trigonal HfZr3S6Se2 (space group No. 156) by optB88-vdW (remark: doubtful: the gap is so narrow that the bands may be inverted) -> m_e* 0.74 mₑ
trigonal MgCd3SeTe3 (space group No. 156) by LDA -> m_e* 0.08 mₑ